Compound & Case & Theory & Remark & d(Ir–O) at the transition state for the bond being cleaved [Å] & ν$_{imag}$ of the transition state (magnitude, slab frozen) [1/cm] & net Bader charge on the adsorbate in the activated complex [e] & Zero-point energy correction to the forward activation energy [eV] \\
\hline
the reaction Ir(C2H4)2(acac)* → Ir(C2H4)2* + acac* on Ir(111) precovered with 15.5 Zn per nm² & 1.61 nm² cell, acac: acetylacetonate & rev-vdW-DF2 & the barrier may be far too high, as the path may not begin at the reactant's lowest pose; the saddle is mainly another motion than the bond's breaking & 2.26 & 67 & -0.98 & -0.11 \\